- ZnCoO2 (P3m1): r²SCAN+U site magnetic moment (max.) 2.46 Bohr magnetons, net magnetization 0.00 T, energy advantage of parallel spin alignment over the best alternative arrangement -51 meV per magnetic atom
- WFe (Cmmm): r2SCAN mass density 14.36 g/cm³, decomposition energy (negative if stable) 198 meV per atom, atomization energy per atom 6.12 eV per atom, electronic DOS g(E_F) 0.65 per eV per atom
- ThGaSi (P-4m2): the RPA on the bulk modulus (on r²SCAN's orbitals) B_RPA 113 GPa
- Ga3TiO6 (P21/m): r²SCAN+U formation energy from the elements -2.42 eV per atom
- Sr3Nb2As4 (Pmn21): PET-MAD, harmonic, on a structure that the potential relaxed and DFT didn't minimum optical mode frequency at Γ from a machine-learning force field (MLFF, imaginary modes negative) 41 1/cm, MLIP highest zone-center phonon frequency without the non-analytical correction 281 1/cm, minimum phonon frequency over cell-doubling q-points with a machine-learned interatomic potential (negative values denote imaginary frequencies) 22 1/cm, MLIP minimum phonon frequency ω_min (negative if imaginary, otherwise 0) 0 1/cm, MLIP maximum phonon frequency 282 1/cm, MLIP-predicted mean phonon wavenumber 140 1/cm
- Ni2O(SeO4) (I41/amd): r²SCAN+U volume per atom 11.8 Å^3/atom
- magnesium dimolybdate (P21/c): r²SCAN+rVV10 mass density 3.65 g/cm³, decomposition energy (negative if stable) 34 meV per atom, atomization energy per atom 5.70 eV per atom
- YZr2NbFe8 (P-4m2): r²SCAN+rVV10 net spin moment 1.20 μB per atom
- Be12Sb4O21 (Imm2): r2SCAN net spin moment 0.00 μB per atom
- ScFe6Si6 (P6/mmm): PBEsol net spin moment 0.00 μB per atom
- Cu2ZrO5 (P21/m): r2SCAN volume per atom 11.8 Å^3/atom
- In2NbO3 (Cmcm): the learned potential PET-MAD, at its own relaxed structure and not DFT's equilibrium volume predicted by a machine-learned interatomic potential 19.57 Å^3/atom, formation energy from a machine learning potential at its own optimized geometries -1.693 eV per atom, ΔE_MLIP vs. competing phases (all phases MLIP-relaxed) 267 meV per atom
- CaVC (Cmme): r2SCAN mass density 2.77 g/cm³, decomposition energy (negative if stable) 90 meV per atom, atomization energy per atom 5.13 eV per atom, electronic DOS g(E_F) 0.74 per eV per atom
- LiTi2WN5 (Cmc21), no spin: r2SCAN formation energy from the elements -1.16 eV per atom
- CaPtGa2O5 (Pnma): r2SCAN formation energy from the elements -1.97 eV per atom
- Er2MnAl3 (R-3m): r2SCAN formation energy from the elements -0.52 eV per atom